Calculated properties

DFT-PBEsol run on Na5LiCl3Br3 [P1] finished: mean electronic relative permittivity = 2.321, long-wavelength refractive index (mean over directions) = 1.523
DFT-PBEsol run on BeZn3SeTe2S [#25] (remark: doubtful) finished: mean electronic relative permittivity = 7.659, long-wavelength refractive index (mean over directions) = 2.768
r2SCAN+D3(BJ)-ATM run on Mg2Cd2STe3 [Cm], at 1.5 GPa finished: mean electronic relative permittivity = 5.773, long-wavelength refractive index (mean over directions) = 2.403
DFT-r2SCAN run on CsKGaCl5 [#44] finished: mean electronic relative permittivity = 2.479, long-wavelength refractive index (mean over directions) = 1.575
r2SCAN+D3(BJ) run on NaAuF4 [I4/mcm] finished: mean electronic relative permittivity = 2.509, long-wavelength refractive index (mean over directions) = 1.584, birefringence (extraordinary less ordinary index) = 0.047
DFT-r2SCAN run on CsK2Cu3As2 [#166] finished: mean electronic relative permittivity = 6.971, long-wavelength refractive index (mean over directions) = 2.640
DFT-PBEsol run on Li4AgAu3S4 [#12] (remark: doubtful) finished: mean electronic relative permittivity = 6.679, long-wavelength refractive index (mean over directions) = 2.584
HLE16 run on AlIn3O6 [R3] finished: mean electronic relative permittivity = 3.730, long-wavelength refractive index (mean over directions) = 1.931, birefringence (extraordinary less ordinary index) = -0.044